First-principles data

compound	symmetry	system	functional	remark	calculated energy gap [eV]
GaAl3P3N	Pmm2	-	OFR2	-	1.00
C2H3AgClN	P2_1/m	at p = 1.5 GPa	HSE06+D3(BJ)	-	4.37
GaCl	Cmcm	uniaxially strained by -0.8% along [001]	HSE06+D3(BJ)	doubtful: it relaxed to a cell whose proportions differ from the given one's by over 8%	1.46
Pt3Se4Te2	C2/m	-	N12-SX	-	0.00